transition-state theory on HSE06-D3(BJ)//r²SCAN+rVV10 gives MoOCl4 adsorbed on a full inhibitor layer of acetylacetone (enol) (bound by Hacac + OH* → C5H7O2* + H2O; 3.6 per nm²), less one molecule per cell, on amorphous Al2O3 with 7.2 OH per nm² (1.11 nm² cell) (remark: not checked against measurements; a better pose may have been missed; its electronic state is in doubt; one patch of a glass that a learned potential made; the slab has a lower form; with estimated vibrations) an activation energy of non-dissociative desorption at 400 °C (Arrhenius) of 0.57 eV, a base-10 logarithm of the rate constant for desorption of the intact molecule in s⁻¹ at 250 °C of 11.1, a base-10 logarithm of the rate constant for desorption of the intact molecule in s⁻¹ at 400 °C of 12.3 and a base-10 logarithm of the rate constant for desorption of the intact molecule in s⁻¹ at 550 °C of 13.1.
r2SCAN predicts that a Ga atom (bonded to 5 O; to 4 O without the defect; 1.94 Å from the defect) at an O vacancy (charge +2; the missing O was bonded to 1 In and 2 Ga; nearest metals In at 1.8 Å, Ga at 1.9 Å, Ga at 2.2 Å, Ga at 3.5 Å and Zn at 3.7 Å) in amorphous phase of In-Ga-Zn-O with 1:2:1 cation stoichiometry (remark: not checked against measurements; a learned potential made the glass; includes a lasting rearrangement of the glass; without the cell's charged background, about 0.2 eV higher per unit of positive charge; with the core hole its sign may differ) has an initial-state ΔBE(Ga 1s) vs. the Ga mean in the defect-free film of -0.08 eV and an initial-state Ga 1s core-level binding energy shift relative to the same atom in the defect-free structure of -0.19 eV.
r²SCAN+rVV10 predicts that polar orthorhombic (Pca21) HfO2 with Er on 6.25% of the cation sites and compensating vacancies on 1.56% of the O sites ((111) film at +2% biaxial strain, one quasi-random Hf30Er2O63 cell) has an ECN of Er of 6.3, a d_mean(Er), bond length of 2.261 angstrom, an ECN of Hf of 6.6, a d_mean(Hf), bond length of 2.138 angstrom, an ECN of O of 3.4 and a d_mean(O), bond length of 2.143 angstrom.
r2SCAN predicts that Al at the [0001] Σ13 (31-40) symmetric tilt grain boundary in hcp Ru (solute coverage of one atom per 0.83 nm²) (remark: not checked against measurements; the host has moments that may be an artifact) has a surface segregation energy from a substitutional site in bulk Ru, solute left at its as-cleaved site (negative if bound) of -1.13 eV.
r2SCAN gives a Zn atom (with a share of the trapped electrons; neighbours O at 1.91, 1.99 and 2.10 Å; nearest metal Zn at 2.42 Å; 1.83 Å from the defect) at an O vacancy (charge 0; the missing O was bonded to 1 In and 3 Zn; nearest metals Zn at 1.5 Å, Zn at 1.7 Å, Zn at 1.8 Å, In at 2.3 Å and Zn at 3.3 Å) in amorphous In-Ga-Zn oxide (In:Ga:Zn = 1:1:4) (remark: not checked against measurements; a learned potential made the glass; with the core hole its sign may differ) an initial-state ΔBE(Zn 1s) vs. the Zn mean in the defect-free film of 0.80 eV and an initial-state Zn 1s core-level binding energy shift relative to the same atom in the defect-free structure of 1.07 eV.
r²SCAN + spin-orbit coupling predicts that KAu4Sn6 intermetallic [Fddd] (relaxed using the r2SCAN functional, a the shortest axis and c the longest) has a Sharvin conductance per unit area through the (111) plane of 0.296 ×10¹⁵ S/m².
LC-ωPBE gives a Si dangling bond (backed by three O) near the interface of SiO2 on Si0.75Ge0.25(110) strained to Si (4.3 Å into the amorphous SiO2 from interface 2, total charge 0, reaction: Si• + HF → Si-F + H) (remark: one path at one site in one model; not checked against measurements) a forward reaction barrier of 0.78 eV, a reverse barrier of 1.79 eV and an energy of reaction (final minus initial state) of -1.01 eV.
harmonic transition-state theory on r²SCAN+rVV10//rev-vdW-DF2 gives the reaction BN(C(CH3)(NCH3))(CH3)* → Me-amd* + B* on Ir(111) (Me-amd: N,N'-dimethylacetamidinate) (remark: the same calculation in rev-vdW-DF2 missed its lab check on barriers) a log10(kf/s⁻¹) at 200 °C of -1.7, a log10(kf/s⁻¹) at 300 °C of 0.8, a log10(kf/s⁻¹) at 400 °C of 2.6 and a log10 of the reverse rate coefficient in s⁻¹ per surface site at 300 °C, for unit coverages of the reacting species of 7.0.
transition-state theory on ωB97M-V//PBE0-D3(BJ) with Lindemann falloff predicts that the gas-phase reaction Al(N(CH3)2)2I → AlH(N(CH3)2)I + CH3NCH2 (remark: this method missed its lab check on main-group rates) has a log10 of the rate constant in s⁻¹ at 300 °C in 100 Pa of N2 of -2.5.
transition-state theory on HSE06-D3(BJ)//r²SCAN+rVV10 gives (2,4-dimethylpentadienyl)(ethylcyclopentadienyl)ruthenium adsorbed on Si(100)-(2×1), with one H on each dimer atom (1.18 nm² cell) (remark: not checked against measurements; crowded by its periodic images) an activation energy of non-dissociative desorption at 250 °C (Arrhenius) of 0.68 eV, a base-10 logarithm of the rate constant for desorption of the intact molecule in s⁻¹ at 150 °C of 9.6, a base-10 logarithm of the rate constant for desorption of the intact molecule in s⁻¹ at 250 °C of 11.2, a base-10 logarithm of the rate constant for desorption of the intact molecule in s⁻¹ at 350 °C of 12.2 and a base-10 logarithm of the rate constant for desorption of the intact molecule in s⁻¹ at 450 °C of 13.0.
B3LYP-D4/C-PCM gives the second transition state in the aqueous cleavage of the Ga-N bond of [Ga(OH)3-NH2]⁻ (a cluster model of GaN in an alkali) by HF2⁻ (3 further explicit waters, etchant at 1 mol/L, a path on which the metal first binds the new group; at this point: Ga-N breaks) (remark: continuum solvation is poor at so high a charge) a distance between the central Ga and the leaving N of 2.929 angstrom and a magnitude of the unstable-mode frequency of 130 cm^-1.
r2SCAN gives an O vacancy near the interface of amorphous SiO2 on amorphous InGaZnO4 (model 2) (2.3 Å into the amorphous InGaZnO4 from interface 1) (remark: one site in one model; one charge is only metastable; the defect moves or rebonds away from this site; an unsure charge correction; a lower structure may be missing; the same calculation in HSE06 missed its lab check) a defect level (+2/+1) above EV of a-InGaZnO4 of 3.45 eV.
r2SCAN predicts that (Gd,Sc):HfO2, tetragonal P42/nmc, 3.12% Gd plus 3.12% Sc cation-site substitution with compensating vacancies on 1.56% of O sites (0 GPa, Hf30GdScO63 quasirandom supercell, single configuration) (remark: not checked against measurements; the tetragonal cell is distorted, and is tetragonal only on average) has a shortest axis of the pseudocubic unit cell of 5.076 angstrom, an intermediate pseudo-cubic cell parameter of 5.105 angstrom and a longest pseudocubic lattice constant of 5.213 angstrom.
rev-vdW-DF2 predicts that CH3CCC(CH3)O(a) → CH3CCCCH3(a) + O(a) on the Mo(110) facet (remark: this method missed its lab check) has an intrinsic activation energy of the surface step, from the adsorbed reactant of 0.23 eV and an ETS relative to the gas-phase reactant of -4.71 eV.
r²SCAN+rVV10 gives octafluorocyclobutane adsorbed on amorphous SiO2 with 4.1 OH per nm² (adsorbed as the whole molecule, 0.69 per square nanometre) (remark: one small patch, and a learned potential made the glass; the surface is metastable, as it has a lower form) a d_min(H···F) for O-H···F hydrogen bonds donated by the surface of 2.10 angstrom and a largest change in C-F bond length on adsorption of 0.011 angstrom.
r²SCAN+rVV10 predicts that the reaction W(CO)6 → W(CO)5* + CO* on bare TiN(100) surface (surface cell area 1.16 nm²) has a dTS(W–C) of the bond cleaved in the reaction of 2.50 angstrom, a lower bound for the imaginary normal-mode frequency of the first-order saddle point of 169 cm^-1 and a zero-point vibrational energy (ZPVE) correction to the transition-state energy vs separated reactants of -0.05 eV.
RPBE gives the asymmetric (-7 -1 2)/(-5 3 2) interface between MnP-type RhSi grains misoriented by 61° (remark: not checked against measurements; a lower structure may exist) a GBE of 1.08 J m⁻².
ωB97M-V//ωB97X-D3(BJ) predicts that the gas-phase dissociation AsH2(NCO)⁺ → AsH2 + NCO⁺ (remark: not checked against measurements) has a 0 K dissociation energy of 5.22 eV.
CCSD(T)//ωB97X-D3(BJ) predicts that WO2Cl2 + HCOOH → WO2(HCOO)Cl + HCl (gas-phase protonolysis) (remark: the same calculation in ωB97M-V missed its lab check on transition metals' reaction enthalpies) has a ΔH of reaction at 298 K of 7.5 kJ mol⁻¹.
r2SCAN predicts that an O atom (bonded to 4 Zn; 3.73 Å from the defect) at interstitial H (charge -1; as H on metal; nearest metals Zn at 1.7 Å, Zn at 1.7 Å, Zn at 2.5 Å, Zn at 2.7 Å and Zn at 2.8 Å) in amorphous In-Zn mixed oxide with a molar In-to-Zn ratio of 1:3 (remark: not checked against measurements; a learned potential made the glass; usually not the lowest form at this charge; without the cell's charged background, about 0.2 eV higher per unit of positive charge; with the core hole its sign may differ) has an initial-state ΔBE(O 1s) vs. the O mean in the defect-free film of 0.06 eV and an initial-state O 1s core-level binding energy shift relative to the same atom in the defect-free structure of 0.05 eV.
r²SCAN ΔSCF on r²SCAN+rVV10 geometries gives a C atom (in C9H17HfN2O3; bonded to 3 H and N; one of 4 alike) of the adsorbed product of the step O-Hf(C5H5)(NMe2)2* + O3 → O-Hf(NMe2)2(C5H5O3)* (earlier: HfCp(NMe2)3 binds at O-H and loses NMe2 as HNMe2) on hydroxylated monoclinic HfO2(-111) surface (2.3 terminal OH/nm², 2.3 bridging OH/nm²) (coverage 0.76 × 10¹⁴ cm⁻²) (remark: its lab check passed, but had no case like this; the product may have lower forms) a C 1s binding energy (referenced to the vacuum level of the adsorbate-free surface, calibrated to one measured line) of 290.06 eV.
r²SCAN with a full core hole gives an O atom (neighbours In at 2.10 Å (which has 6 O), In at 2.17 Å (7 O), In at 2.26 Å (6 O), In at 2.58 Å (6 O)) in amorphous phase of In-Ga-Zn-O with 10:1:1 cation stoichiometry (defect-free, melt-quenched sample 2, broadened by 1 eV, energy scale aligned to the experimental peak of ZnO) (remark: not checked against measurements; a learned potential made the glass) an O K-edge XAS peak cross-section (1st of 2 peaks) of 1.22 Mb and an O K-edge XANES peak height (absolute cross section, 2nd of 2 peaks) of 0.73 Mb.
LAK on r²SCAN geometries predicts that an O atom (bonded to 1 Ga and 2 Zn; 2.89 Å from the defect) at an O vacancy (charge 0; the missing O was bonded to 1 In and 3 Zn; nearest metals Zn at 1.6 Å, Zn at 1.8 Å, In at 1.9 Å, Zn at 2.5 Å and Ga at 3.3 Å) in amorphous InGaZnO4 (remark: such values missed their lab check; a learned potential made the glass) has a nuclear quadrupole coupling constant C_Q of ¹⁷O of 5.12 MHz.
ωB97X-D3(BJ) gives gaseous Mo(EtCp)(NO)⁻ (quartet, anion of: (ethylcyclopentadienyl)(nitrosyl)molybdenum) an energy of zero-point vibrations of 4.004 eV.